DFT results

Task: estimate the PBE result for the (11-20) surface of NaCaLaI6 (P312) (11.9 Å film).
Answer: γ_surf 0.2 J m-2

Task: estimate the mBJ result for a neutral aluminum vacancy defect (Vac_Al) (site 4 of 4) in GaAl2N3 (Cm) (cell size N_atoms = 36).
Answer: cell spin magnetic moment 3 μB and maximum site-projected spin moment 0.553 μB

Task: estimate the PBE result for antimony on the germanium site (Sb_Ge) (next to 3 Ge and 1 Si) in ordered Si0.5Ge0.5 (Imm2) (biaxially strained by -1% in the (001) plane ({10-10} in parent hexagonal indices), 1 out of 16 replaced).
Answer: a-axis lattice constant 3.913 Å, lattice parameter b 12.92 Å, unit-cell parameter c 6.977 Å, average distance from the dopant site to its 4 nearest neighbors 2.612 Å and relative change in volume per atom 1.407 %

Task: estimate the PBEsol result for a neutral S interstitial in Cd6ZnS7 (P1) (28-atom cell, from the pure elements).
Answer: E_f 1.4 eV

Q: What does r2SCAN give for the Al3NPAs (11-20) surface (P3m1) (5.5 Å thick)?
A: The VBM depth below vacuum is 5.4 eV.

Q: What does LDA give for phosphorus on the tellurium site (P_Te) in indium monotelluride (I4/mmm) (12.5% P doping, +1% biaxial strain in the (001) plane)?
A: The a-axis lattice constant is 4.341 Å, the unit-cell parameter c is 5.928 Å, the average distance from the dopant site to its 6 nearest neighbors is 2.848 Å and the relative change in volume per atom is -2.384 %.

Q: What does PET-MAD-S 1.6+D3(BJ) (machine-learned potential) give for the YSc2Al2N5 (100) surface (C2/m) (4.6 Å thick)?
A: The γ_surf is 3.5 J m-2.

Q: What does LDA give for a nanosheet of ordered W0.5Mo0.5S2 (Pmma) (layer count 1)?
A: The VBM depth below vacuum is 6.1 eV.

Task: estimate the PBEsol result for germanium on the nitrogen site (Ge_N) (site 5 of 6) in In2Ga3AlN6 (P3m1) (4.17% Ge doping) (remark: doubtful).
Answer: cell spin magnetic moment 0.123 μB and maximum site-projected spin moment 0.019 μB

Task: estimate the r²SCAN+rVV10 result for a nanosheet of WSeTe (P6_3mc) (number of layers: 3) (remark: doubtful).
Answer: VBM depth below vacuum 5.5 eV

Q: What does PBE+D3(BJ) give for a nanosheet of WSSe (Imm2) (layer count 1)?
A: The electron affinity χ is 3.6 eV.

Task: estimate the PBEsol result for the (010) surface of TiNbAl4 (Amm2) (3.9 Å film).
Answer: density of states N(E) averaged over approximately E_F ± 0.2 eV 1.000 states/eV per atom

Task: estimate the r2SCAN result for MgHgIn4S8 (F-43m).
Answer: a-axis lattice constant 10.87 Å

Task: estimate the PBEsol result for Hg2Mg5ZnS4Se4 (Imm2).
Answer: atomic volume 24 Å³ per atom

Task: estimate the HSE06 result for Cu3AlIn2O6 (C2/m).
Answer: theoretical E_g 2.1 eV

Q: What does RPBE give for the (110) surface of zinc-blende FeN (F-43m) (16.2 Å film) (remark: doubtful)?
A: The electron work function is 4.5 eV.

Q: What does rSCAN give for the (001) surface of rock-salt NaF (Fm-3m) (9.4 Å film)?
A: The electron affinity χ is 0.8 eV.

Task: estimate the PBE result for the NaLiH4N2 (010) surface (Fdd2) (10.5 Å thick) (remark: doubtful: it includes the strain energy of another functional's geometry).
Answer: γ_surf 0.2 J m-2

Task: estimate the r2SCAN result for Ce3ZrO8 (Pm-3m).
Answer: atomic volume 13 Å³ per atom

Task: estimate the r2SCAN result for the (010) surface of HfWO4 (Cmmm) (6.9 Å film).
Answer: electron work function 3.7 eV

Q: What does PBE0@PBE give for the ordered Hf0.5Zr0.5O2 (010) surface (Pmmn) (3.5 Å thick)?
A: The theoretical E_g is 6.2 eV.

Q: What does PBE give for the chromium tantalate (010) surface (Cmmm) (6.6 Å thick)?
A: The maximum site-projected spin moment is 2.773 μB.

Q: What does vdW-DF-C09 give for Ag substituting for Pb (next to 4 Se and 2 Te) in Pb5SeTe4 (Fmmm) (1 in 15) (remark: doubtful)?
A: The cell spin magnetic moment is 0.298 μB and the maximum site-projected spin moment is 0.125 μB.

Task: estimate the PBE+D3(BJ) result for antimony selenoiodide (Pnma).
Answer: E_f -0.5 eV atom⁻¹
In the lab, it shows a formation enthalpy of -22.3 kcal/mol (vapour pressure measurement).